Formula & Case & Theory & Energy change of the anion on relaxation from the neutral geometry [eV] \\
\hline
gaseous MoF5(NiPr2) & name: (diisopropylamido)pentafluoromolybdenum & ωB97M-V//ωB97X-D3(BJ) & -0.39 \\